At the WC level, Ca2SeO (P4/mmm) (remark: doubtful: it includes the strain energy of another functional's geometry) shows an energy of mixing from CaO and CaSe in the Fm-3m structure of 416.4 meV/atom.